Q: What does PBEsol give for stishovite (SiO2) (at 9 GPa)?
A: The H − H(P3121) is -163.6 meV/atom.

Q: What does B3LYP give for trigonal Se (P3221) (at 1.5 GPa) (remark: doubtful: it includes the strain energy of another functional's geometry)?
A: The H − H(P3121) is -0.220 meV/atom.

Task: estimate the r2SCAN+D3(BJ) result for BPO4 (P3221) (at 15 GPa) (remark: doubtful: it includes the strain energy of another functional's geometry).
Answer: H − H(P3121) -0.03 meV/atom